First-principles data

At the PBEsol level, substitutional Cu on the Co site (Cu_Co) in Heusler InCo₂Fe (1/16 substitution) shows a net spin magnetisation per cell of 39.99 μB and a highest spin magnetic moment among all atomic sites of 2.801 μB.
At the LDA level, a neutral Mo vacancy in WMoSe2Te2 (P3m1) (24-atom cell) (remark: doubtful: the moment doesn't fit the electron count, so bands are partly filled on this k-mesh) shows a net spin magnetisation per cell of 0.519 μB and a highest spin magnetic moment among all atomic sites of 0.046 μB.
According to PBE+D3(BJ), C substituting for N in Al3NO3 (R-3m) (1 in 4) (remark: doubtful) has a net spin magnetisation per cell of 1 μB.
According to PBE, substitutional Hg on the Y site (Hg_Y) in yttrium oxide (No. 167) (1/12 substitution) has a net spin magnetisation per cell of 1 μB and a highest spin magnetic moment among all atomic sites of 0.116 μB.
At the rev-vdW-DF2 level, a neutral Re vacancy in ReNCl4 (I4) (24-atom cell) shows a net spin magnetisation per cell of 0.998 μB and a highest spin magnetic moment among all atomic sites of 0.348 μB.
At the HSE06 level, substitutional P on the C site (P_C) in zinc-blende germanium carbide (1/16 substitution) (remark: doubtful) shows a net spin magnetisation per cell of 0.250 μB and a highest spin magnetic moment among all atomic sites of 0.010 μB.
According to PBE0, substitutional La on the Ba site (La_Ba) in barium hydride (No. 62) (1/8 substitution) (remark: doubtful) has a net spin magnetisation per cell of 0.250 μB and a highest spin magnetic moment among all atomic sites of 0.008 μB.
At the r²SCAN+D3(BJ)-ATM level, a neutral vacancy on the Ga sublattice (V_Ga) in AlGaCu₂O₄ (No. 164) (calculated in a cell of 32 atoms) shows a net spin magnetisation per cell of 3 μB and a highest spin magnetic moment among all atomic sites of 0.231 μB.
According to PBEsol, a neutral vacancy on the Mg sublattice (V_Mg) in TiInAlMgN₄ (No. 156) (calculated in a cell of 32 atoms) (remark: doubtful: the moment doesn't fit the electron count, so bands are partly filled on this k-mesh) has a net spin magnetisation per cell of 1.416 μB and a highest spin magnetic moment among all atomic sites of 0.284 μB.
At the PBE level, substitutional Bi on the Zr site (Bi_Zr) in tetragonal zirconia (1/8 substitution) shows a net spin magnetisation per cell of 0.999 μB and a highest spin magnetic moment among all atomic sites of 0.169 μB.
According to r²SCAN+rVV10, a neutral vacancy on the W sublattice (V_W) in MoWS₂Se₂ (No. 187) (calculated in a cell of 24 atoms) (remark: doubtful: the moment doesn't fit the electron count, so bands are partly filled on this k-mesh) has a net spin magnetisation per cell of 1.198 μB and a highest spin magnetic moment among all atomic sites of 0.125 μB.
According to PBE, Cs substituting for Ba in cubic BaF2 (Fm-3m) (25% Cs) has a net spin magnetisation per cell of 1 μB and a highest spin magnetic moment among all atomic sites of 0.085 μB.